At the DFT (r2SCAN) level, the (110) surface of SnAu (space group Pm3̄m) (9.9 Å thick film) shows an E_surf of 0.39 J/m2.
At the DFT (r2SCAN) level, the (001) surface of SrPo (space group Fm-3m) (10.1 Å film) shows an E_surf of 0.31 J/m2.
According to r²SCAN+SOC, the (110) surface of Ba₂SrMg (space group P4mm) (9.0 Å thick film) (remark: doubtful: it includes the strain energy of another functional's geometry) has an E_surf of 0.37 J/m2.
At the r²SCAN+rVV10 level, the (100) surface of Mg₄PdAl (space group I422) (10.1 Å thick film) (remark: doubtful: it includes the strain energy of another functional's geometry) shows an E_surf of 1.09 J/m2.
According to r²SCAN+SOC, the (100) surface of SrRuIrGa2 (space group I-4m2) (12.7 Å film) (remark: doubtful: it includes the strain energy of another functional's geometry) has an E_surf of 1.50 J/m2.
According to DFT (LDA), the (101) surface of AgCu₄ (space group P4/mmm) (10.6 Å thick film) (remark: doubtful: it includes the strain energy of another functional's geometry) has an E_surf of 1.81 J/m2.
According to DFT (r2SCAN), the (100) surface of Al₂BP₂As (space group I4̄m2) (9.1 Å thick film) has an E_surf of 0.86 J/m2.
According to hybrid DFT (HSE06), the (100) surface of CaCo2BP (space group I4mm) (7.2 Å film) (remark: doubtful: it includes the strain energy of another functional's geometry) has an E_surf of 1.98 J/m2.
At the DFT (LDA) level, the (110) surface of Ga (space group Cmcm) (13.1 Å thick film) (remark: doubtful: it includes the strain energy of another functional's geometry) shows an E_surf of 0.61 J/m2. In experiments on Ga (Cmce), the mean surface energy is 0.767 J/m² (283 to 293 K).
At the MS0 level, the (112̄0) surface of RaCa₂As₂ (space group P3̄m1) (4.9 Å thick film) (remark: doubtful: it includes the strain energy of another functional's geometry) shows an E_surf of 0.63 J/m2.
According to r²SCAN+SOC, the (010) surface of AuSn₄Sb₃ (space group Pmn2₁) (8.0 Å thick film) (remark: doubtful: it includes the strain energy of another functional's geometry) has an E_surf of 0.35 J/m2.
According to rigid-ion Morse (force field), the (100) surface of Li₂ZrO₃ (space group Cmmm) (10.5 Å thick film) has an E_surf of 1.49 J/m2.
According to MACE-MPA-0 (machine-learned potential), the (100) surface of NbCo5 (space group Cmmm) (5.3 Å film) has an E_surf of 2.48 J/m2.
According to SCAN+rVV10, the (010) surface of Mg₂HgS₃ (space group Fdd2) (6.1 Å thick film) (remark: doubtful: it includes the strain energy of another functional's geometry) has an E_surf of 0.57 J/m2.
At the r²SCAN+D4 level, the (100) surface of AgInS₂ (space group Pna2₁) (10.5 Å thick film) shows an E_surf of 0.54 J/m2.
At the r²SCAN+D3(BJ) level, the (001) surface of TiVGe (space group P4/nmm) (14.0 Å thick film) shows an E_surf of 2.41 J/m2.